Calculated properties

BaDyCuTe3 [Cmcm] by derived from HSE06, and from the study of doping limits (r2SCAN, against HSE06's band edges) → Fermi energy range ΔEF between the two doping limits 1.15 eV
Mn6Rh5Ga [Cmmm] by r²SCAN → total magnetic moment per atom 0.00 μ_B/atom